| compound | space group | system | theory | remark | result |
|---|---|---|---|---|---|
| zirconium tantalum niobium nitride ZrTaNb4N6 | P3m1 | - | LDA | - | mean density of states in a window of roughly ±0.4 eV centred on EF 0.251 states/eV per atom |
| Zr4Co7Ge6 | Im-3m | - | LDA | - | mean density of states in a window of roughly ±0.4 eV centred on EF 0.521 states/eV per atom |
| MoCrAs4 | P2 | - | GGA-PBEsol | - | mean density of states in a window of roughly ±0.4 eV centred on EF 0.699 states/eV per atom; largest atomic spin magnetic moment 2.029 Bohr magnetons |
| Ni3GeSi2 | Pm | ε_[001] = -1%, uniaxial | r²SCAN | - | mean density of states in a window of roughly ±0.4 eV centred on EF 0.296 states/eV per atom |
| ordered Ta0.5Nb0.5MoS4 | Imm2 | - | rev-vdW-DF2 | doubtful | mean density of states in a window of roughly ±0.4 eV centred on EF 0.345 states/eV per atom |
| ordered Hf1.5Zr1.5Al3C5 | P3m1 | ε_biax = +4.5% in the (11-20) plane | GGA-PBE | - | mean density of states in a window of roughly ±0.4 eV centred on EF 0.101 states/eV per atom; energy relative to the unstrained structure 60.09 meV/atom; direction-averaged in-plane stress σip (positive for tension) 16.36 GPa |
| cadmium aluminum oxide Cd3Al2O6 | R3m | - | LDA | doubtful | mean density of states in a window of roughly ±0.4 eV centred on EF 0.046 states/eV per atom |
| NbSiC2 | Pm | - | GGA-PBE | - | mean density of states in a window of roughly ±0.4 eV centred on EF 0.320 states/eV per atom |
| Li2CaSi | Fm-3m | - | GGA-PBE | doubtful | mean density of states in a window of roughly ±0.4 eV centred on EF 0.064 states/eV per atom |
| Y2Ni12As7 | P-6 | +1% biaxial strain in the (0001) plane | GGA-PBE | - | mean density of states in a window of roughly ±0.4 eV centred on EF 0.616 states/eV per atom; energy relative to the unstrained structure 1.908 meV/atom; direction-averaged in-plane stress σip (positive for tension) 2.179 GPa |
| intermetallic Fe3Co4Ni5 | Pmm2 | shear strain of +1.8% between the [001] and [010] directions | GGA-PBE | - | mean density of states in a window of roughly ±0.4 eV centred on EF 0.826 states/eV per atom; electron spin polarization in an energy window around EF -50.49 %; largest atomic spin magnetic moment 2.726 Bohr magnetons |
| ordered W0.75Mo0.25 | P-1 | - | SCAN | - | mean density of states in a window of roughly ±0.4 eV centred on EF 0.476 states/eV per atom |
| niobium telluride Nb3Te4 | P63/m | ε_biax = +1.5% in the (0001) plane | GGA-PBE | - | mean density of states in a window of roughly ±0.4 eV centred on EF 0.427 states/eV per atom; energy relative to the unstrained structure 2.410 meV/atom; direction-averaged in-plane stress σip (positive for tension) 1.257 GPa |
| ReMo3S8 | P-6m2 | - | PW91 | - | mean density of states in a window of roughly ±0.4 eV centred on EF 0.259 states/eV per atom |
| E-phase TiNiSi | - | - | r²SCAN+rVV10 | - | mean density of states in a window of roughly ±0.4 eV centred on EF 0.468 states/eV per atom |
| gallium aluminum arsenide GaAl2As3 | Cmcm | under an applied pressure of 6 GPa | GGA-PBE | - | mean density of states in a window of roughly ±0.4 eV centred on EF 0.384 states/eV per atom |
| chromium molybdenum oxide Cr2MoO9 | Cmmm | - | GGA-PBE | - | mean density of states in a window of roughly ±0.4 eV centred on EF 0.355 states/eV per atom; electron spin polarization in an energy window around EF -12.03 %; largest atomic spin magnetic moment 0.113 Bohr magnetons |
| CaCeCuO4 | Aem2 | +0.5% biaxial strain in the (001) plane | LDA | - | mean density of states in a window of roughly ±0.4 eV centred on EF 0.354 states/eV per atom; energy relative to the unstrained structure 0.339 meV/atom; direction-averaged in-plane stress σip (positive for tension) 1.129 GPa |
| CeLuB6C6 | R3m | - | PBE+D3 | doubtful | mean density of states in a window of roughly ±0.4 eV centred on EF 0.391 states/eV per atom |
| Ta3WC4 | C2/c | - | LDA | - | mean density of states in a window of roughly ±0.4 eV centred on EF 0.322 states/eV per atom |
| Th2InH4 | I4/mcm | - | vdW-DF-cx | - | mean density of states in a window of roughly ±0.4 eV centred on EF 0.289 states/eV per atom |
| copper telluride CuTe | P63/mmc | - | r²SCAN | - | mean density of states in a window of roughly ±0.4 eV centred on EF 0.325 states/eV per atom |
| RuCo2PtSi8 | Pmmm | at 12 GPa | r²SCAN | - | mean density of states in a window of roughly ±0.4 eV centred on EF 0.261 states/eV per atom |
| niobium titanium oxide NbTiO4 | Pmn21 | same cell size and shape as NbWO4 | GGA-PBE | - | mean density of states in a window of roughly ±0.4 eV centred on EF 0.245 states/eV per atom |
| HfReS2Te2 | Imm2 | +2% biaxial strain parallel to (001), zero out-of-plane strain | GGA-PBE | - | mean density of states in a window of roughly ±0.4 eV centred on EF 0.490 states/eV per atom; energy relative to the unstrained structure 6.793 meV/atom; direction-averaged in-plane stress σip (positive for tension) 2.062 GPa |
| rhenium molybdenum sulfide ReMoS4 | Pmma | under an applied pressure of 2 GPa | r²SCAN | - | mean density of states in a window of roughly ±0.4 eV centred on EF 0.388 states/eV per atom |
| ordered Hf0.25Ti0.75Si | P21/m | ε_[100] = -1.5%, uniaxial | r²SCAN | - | mean density of states in a window of roughly ±0.4 eV centred on EF 0.350 states/eV per atom; energy relative to the unstrained structure 3.184 meV/atom; stress along the uniaxial loading direction (positive for tension) -4.399 GPa |
| tungsten titanium oxide WTiO4 | P-421m | ε_biax = +4.5% in the (001) plane | GGA-PBEsol | doubtful: the average over energy may be far from the value at the Fermi level itself, and can even change the other way | mean density of states in a window of roughly ±0.4 eV centred on EF 0.426 states/eV per atom |
| rhenium niobium molybdenum sulfide ReNbMo2S8 | P-6m2 | - | PBE+D3(BJ) | - | mean density of states in a window of roughly ±0.4 eV centred on EF 0.397 states/eV per atom; electron spin polarization in an energy window around EF 8.90 %; largest atomic spin magnetic moment 0.333 Bohr magnetons |
| TaMo2ReS8 | P3m1 | - | LDA | - | mean density of states in a window of roughly ±0.4 eV centred on EF 0.381 states/eV per atom; electron spin polarization in an energy window around EF 3.09 %; largest atomic spin magnetic moment 0.115 Bohr magnetons |
| Ge4S5Se3 | P3m1 | +1.2% shear strain between [1-100] and [0001] | PBE+D3(BJ) | - | mean density of states in a window of roughly ±0.4 eV centred on EF 0.184 states/eV per atom; energy relative to the unstrained structure 0.101 meV/atom; τ 0.129 GPa |
| ordered WHfS2.5Se1.5 | P3m1 | same cell size and shape as W2Mo2S5Se3 | PBE+D3(BJ) | - | mean density of states in a window of roughly ±0.4 eV centred on EF 0.381 states/eV per atom |